Computed values

Pr1 Pt5 in Cmmm; N12; density of states within about 0.4 eV of the Fermi energy: 1.339 states/eV per atom; DOS spin polarization near EF: 50.25 %; largest local magnetic moment (spin contribution): 2.048 μB
In1 La2 Na1 Te4 in P2/m; B3LYP; volume: 39 Å3/atom